With PBE+D3(BJ), we obtain for a neutral Te vacancy (V_Te) (site 2 of 6) in Bi3SbTe6 [P1, triclinic] (supercell of 30 atoms) a computed energy separation between the highest filled and lowest empty states of 0.177 eV.

With PBEsol, we obtain for a neutral C interstitial in Au [I4/mmm] (under +1.6% of biaxial strain in the (001) plane, 27-atom cell) a maximum atomic displacement in the host lattice of 0.131 Å.

Calculations on the (11-20) face of WMoN [R3m, rhombohedral] (t_film = 7.2 Å) with r2SCAN (remark: doubtful: it includes the strain energy of another functional's geometry) yield an E_surf of 3.10 J/m^2.

With PET-OMat-S+D3(BJ) (machine-learned potential), we obtain for a neutral Ag antisite on the Na site (Ag_Na) in NaAgO [I4/mmm, tetragonal] (36-atom supercell, elemental reference states) a formation energy of 2.44 eV.